{"formula": "Zr4C2SbS", "sg": "P-6m2", "case": "(11-20) surface, 5.1 Å film", "xc": "r2SCAN+SOC", "work function [eV]": 3.6}
{"formula": "ramsdellite-type TiO2", "case": "hydrogen dopant on an oxygen site (site 2 of 2), on 1 of 16 sublattice sites", "xc": "HSE", "calculated widest gap near the Fermi level [eV]": 2.689, "calculated gap between filled and empty levels [eV]": 1.060, "net spin moment of the cell [μB]": 1, "largest spin moment on one atom [μB]": 0.429, "experimental value": "undoped TiO2 (phase not stated): band gap = 3.2 eV"}